DFT results

According to r2SCAN, MgNi4As2 (P42/mnm) has a wavelength of the dip in R(λ) of 510 nm and a reflectance at the dip of 44 %.
According to r2SCAN, Mg4Ag15Ga (P4/mmm, No. 123) has a wavelength of the dip in R(λ) of 460 nm and a reflectance at the dip of 54 %.
According to r2SCAN, Nb3Co5 (Cmmm, No. 65) has a wavelength of the dip in R(λ) of 560 nm and a reflectance at the dip of 54 %.
At the r2SCAN level, TaMnNi2 (P4/mmm) shows a wavelength of the dip in R(λ) of 630 nm and a reflectance at the dip of 55 %.
According to r2SCAN, V3Mo2Pd (P4/mmm, No. 123) has a wavelength of the dip in R(λ) of 440 nm and a reflectance at the dip of 56 %.
At the r2SCAN level, TiTaGaC (P6_3mc, No. 186) shows a wavelength of the dip in R(λ) of 520 nm and a reflectance at the dip of 45 %.
According to r2SCAN, Zr3C2Bi (P63/mmc) has a wavelength of the dip in R(λ) of 480 nm and a reflectance at the dip of 40 %.
At the r2SCAN+rVV10 level, copper antimony diselenide (CuSbSe2) (R3m, No. 160) shows a wavelength of the dip in R(λ) of 480 nm and a reflectance at the dip of 41 %.
At the r2SCAN level, Zr2AlSb3 (P-4m2, No. 115) shows a wavelength of the dip in R(λ) of 650 nm and a reflectance at the dip of 42 %.
According to r2SCAN, Li2Sc2PdPtAl2 (P-4m2, No. 115) has a wavelength of the dip in R(λ) of 390 nm and a reflectance at the dip of 38 %.
According to r2SCAN, CaScCu2Ga2 (P-3m1, No. 164) has a wavelength of the dip in R(λ) of 480 nm and a reflectance at the dip of 43 %.
According to r2SCAN+rVV10, Sr2GaSbAs (P21/m) has a wavelength of the dip in R(λ) of 610 nm and a reflectance at the dip of 27 %.